Calculated properties

compound  space group  case  theory  result
hexagonal Ba<sub>2</sub>H<sub>3</sub>NO<sub>6</sub>  P-62m  (0001) plane strained biaxially by +1.2%  HSE06@PBE  computed smallest direct gap 4.588 eV
trigonal AgCuB<sub>2</sub>C<sub>2</sub>  P-3m1  -  rev-vdW-DF2  volume 9.9 Å³ per atom